Calculated properties

amorphous Al54Ta25La14Si7 oxide by DFT (r2SCAN) (remark: a learned potential made the glass) => low-frequency dielectric constant 11.5
germanium-arsenic-antimony-selenium glass (5 at.% Ge, 31 at.% As, 7 at.% Sb and 57 at.% Se) by DFT (r2SCAN) (remark: a learned potential made the glass) => low-frequency dielectric constant 12.6
antimony-selenium-sulfur glass (5 at.% Sb, 82 at.% Se and 13 at.% S) by DFT (r2SCAN) (remark: a learned potential made the glass) => low-frequency dielectric constant 8.31
amorphous Si63H37 at 2.173 g/cm³ by DFT (r2SCAN) (remark: a learned potential made the glass) => low-frequency dielectric constant 12.1